Crystal  Space group  System  Theory  Result
Ir$_{5}$CoAl$_{4}$  P4/mmm  -0.5% (001) biaxial strain  DFT (PBEsol)  cell length a 2.956 Å; c lattice constant 15.08 Å; ρ 14.22 g cm⁻³; ⟨d$_{NN}$⟩ 2.558 Å; minimum distance from Al to its nearest neighbors 2.537 Å; maximum distance from Al to its first-shell neighbors 3.050 Å
LaAlO  P4/nmm  -1% (001) biaxial strain  r2SCAN meta-GGA  V/N 22.2 Å^3/atom
Al$_{4}$B$_{2}$N$_{2}$As$_{3}$P  P1  -  DFT (PBEsol)  onset of the high-absorption region (α ≥ 10/μm) 2.293 eV; reflectance R at λ = 589 nm 34.09 %; optical constant n at 589 nm 3.783; extinction coefficient κ (λ = 589 nm) 0.290; optical constant n at 193 nm 1.831; extinction coefficient κ (λ = 193 nm) 2.737
Pt$_{6}$AgAu  P4/mmm  -  HSE06 hybrid DFT  calculated E$_{gap}$ 0.00 eV
AuGaBrI$_{3}$  P1  -  DFT-LDA  calculated smallest direct gap 1.792 eV
RhCo7  Fm-3m  +4.5% biaxial strain in the (001) plane, other dimensions held  PBEsol+DMFT  maximum dynamically screened moment of a d shell in the paramagnetic state 1.206 Bohr magnetons; largest instantaneous d-shell magnetic moment 1.756 Bohr magnetons; quasi-particle mass in units of the bare band mass 2.896
Ca8Ni3Pt  Pm  -  DFT (PBEsol)  V/N 28.1 Å^3/atom
LuLi$_{6}$Se$_{8}$  Fm-3m  -  DFT (PBEsol)  ρ 3.292 g cm⁻³; ⟨d$_{NN}$⟩ 2.542 Å; cell length a 11.96 Å; mean distance d$_{avg}$ of the 4 nearest atoms from the Li site 2.522 Å